Simulation summary

At the r²SCAN+rVV10 level, Bi₂ZnBa (I4/mmm) (face: (0 0 1)) shows a mean surface energy of the equilibrium shape of 0.58 J/m², a share of the equilibrium shape on its main form of face of 42 %, a flatness of the equilibrium shape of 1, an elongation of the equilibrium shape of 1.02, a sphericity of the equilibrium shape of 0.95 and a formation energy of a 5 nm particle of -0.479 eV per atom.
According to r²SCAN+rVV10, In₃₂OsAs₇P₂₄(011) surface (P2) has a surface energy of 0.79 J/m².
At the r²SCAN+rVV10 level, BiSbTe₃ (P2/m) shows a shear modulus of 19 GPa and a Young's modulus of 47 GPa.
According to DFT-r2SCAN, Pt₄NaGe₄ (I422) has a net magnetic moment of 0.00 μB per atom.
At the r²SCAN+rVV10 level, Tl2HgSiTe4 (I-42m) shows a calculated band gap of 0.62 eV.
At the RPBE level, FeB-type thorium monosilicide (remark: −0.25 eV on another face) shows an adsorption energy of H by RPBE of -0.45 eV.
According to r²SCAN+rVV10, the (102) surface of MgBeSe2 (I-42d) has an ionization potential of 6.33 eV.
At the DFT-r2SCAN level, Ga₆Mn₂Sc₃(001) surface (Pnma) shows a work function of 4.23 eV.